Simulation summary

hydroxylated hexagonal La2O3(0001), with 10.0 OH per nm², etch step HBr(g) → Br (on 2 La) + H (on 1 OH) (HBr splitting its H-Br bond, starting over La and O), 1.20 nm² cell
functional: rev-vdW-DF2//r2SCAN+rVV10
remark: not checked against measurements; other bonds change too; the surface has many forms, and lower ones may exist; the surface is metastable, as it has a lower form
ΔE of the same dissociation, separated reactants to lowest-energy product found, bonding not necessarily as in the equation: -2.12 eV